Computed values

At the DFT (PBEsol) level, a neutral vacancy on the Na sublattice in Ru2SrNaO6 (space group Pmc21) (40-atom supercell) (remark: doubtful) shows a N(E) within ~0.4 eV of E_F of 0.695 states/eV per atom, a spin polarization P close to the Fermi level of 9.78 % and a total magnetic moment per cell of 7.497 μ_B.

At the r2SCAN-L level, a neutral Pd vacancy (site 1 of 5) in ZrTiPd14 (space group P4/mmm) (32-atom cell) shows a N(E) within ~0.4 eV of E_F of 0.974 states/eV per atom.

At the AM05 level, Ga6NbTi (space group P4/mmm) shows a N(E) within ~0.4 eV of E_F of 0.259 states/eV per atom.

At the HSE06 hybrid DFT level, Nb on the Zr site in B1 zirconium carbide (sublattice concentration 1/16) shows a N(E) within ~0.4 eV of E_F of 0.118 states/eV per atom.

At the MVS level, Al2Ru3Ti (space group P4/mmm) shows a N(E) within ~0.4 eV of E_F of 0.610 states/eV per atom.

According to DFT (PBEsol), SnInMg2Sr (space group I4mm) has a N(E) within ~0.4 eV of E_F of 0.294 states/eV per atom.

At the DFT (PBEsol) level, Sn substituting for Ga in ScRu2Ga2 (space group P4/mbm) (1 in 12) shows a N(E) within ~0.4 eV of E_F of 0.439 states/eV per atom.

According to r2SCAN meta-GGA, a neutral N vacancy (next to 4 Mo and 1 Ta) in Ta2MoN3 (space group Pmc21) (24-atom cell) has a N(E) within ~0.4 eV of E_F of 0.300 states/eV per atom.

At the DFT (PBEsol) level, Fe4MnCuO8 (space group F-43m) shows a N(E) within ~0.4 eV of E_F of 0.794 states/eV per atom, a spin polarization P close to the Fermi level of -73.07 % and a highest spin moment of any atom of 3.573 μ_B.

At the EV93 level, a neutral vacancy on the Ti sublattice (site 2 of 2) in Ti4HfC5 (space group C2/m) (30-atom supercell) shows a N(E) within ~0.4 eV of E_F of 0.278 states/eV per atom.

At the HSE06 hybrid DFT level, Ga3FeSc4 (space group P4/mmm) shows a N(E) within ~0.4 eV of E_F of 0.252 states/eV per atom.

According to HSE06 hybrid DFT, a neutral vacancy on the Al sublattice (next to 6 Al, 3 Co, 3 Ir and 2 Pt) in Al5PtCo2Ir2 (space group C2/m) (30-atom supercell) has a N(E) within ~0.4 eV of E_F of 0.277 states/eV per atom.

At the rMS-RPBEl level, a neutral vacancy on the Nb sublattice in Rh3NbTi2 (space group P4/mmm) (24-atom supercell) shows a N(E) within ~0.4 eV of E_F of 0.829 states/eV per atom.

At the HSE06 hybrid DFT level, a neutral vacancy on the Au sublattice (site 3 of 3) in AgAu5 (space group P4/mmm) (24-atom supercell) shows a N(E) within ~0.4 eV of E_F of 0.247 states/eV per atom.

According to DFT (PBEsol), Pt6CrSb (space group P4/mmm) has a N(E) within ~0.4 eV of E_F of 0.946 states/eV per atom, a spin polarization P close to the Fermi level of 47.48 % and a highest spin moment of any atom of 2.955 μ_B.

According to SOGGA, Cu on the Ir site in Pd4IrMg5 (space group P4/mmm) (sublattice concentration 1/4) has a N(E) within ~0.4 eV of E_F of 0.303 states/eV per atom.

At the r2SCAN meta-GGA level, a neutral Cr vacancy in Ta2CrFe (space group Fm-3m) (32-atom cell) shows a N(E) within ~0.4 eV of E_F of 0.529 states/eV per atom.

At the DFT (PBEsol) level, Fe on the Ni site (next to 1 Co, 1 Ge, 7 Ni and 4 Si) in Ni7CoSi2Ge2 (space group Pm) (sublattice concentration 1/14) shows a N(E) within ~0.4 eV of E_F of 0.580 states/eV per atom.

According to r2SCAN+D3(BJ), Al3Ru5Ta2 (space group P-1) has a N(E) within ~0.4 eV of E_F of 0.370 states/eV per atom.

According to DFT (PBEsol), Ga4Ir2Fe (space group C2/m) has a N(E) within ~0.4 eV of E_F of 0.622 states/eV per atom, a spin polarization P close to the Fermi level of -51.90 % and a highest spin moment of any atom of 2.055 μ_B.

According to HSE12s, SnZn2Sc2 (space group P4/mbm) has a N(E) within ~0.4 eV of E_F of 0.361 states/eV per atom.

At the HISS level, a neutral O interstitial in PdPbCs2Cl6 (space group Fm-3m) (40-atom supercell) (remark: doubtful: the cells may be in different spin or electronic states, so their differences needn't come from the stated change) shows a N(E) within ~0.4 eV of E_F of 0.111 states/eV per atom.

According to DFT-LDA, Mn substituting for Mg in MgScZr2C (space group P4/mmm) (1 in 8) has a N(E) within ~0.4 eV of E_F of 0.807 states/eV per atom, a spin polarization P close to the Fermi level of -3.99 %, a total magnetic moment per cell of 3.645 μ_B and a highest spin moment of any atom of 3.871 μ_B.

At the optB86b-vdW level, D022 TiAl3 (space group I4/mmm) shows a N(E) within ~0.4 eV of E_F of 0.477 states/eV per atom.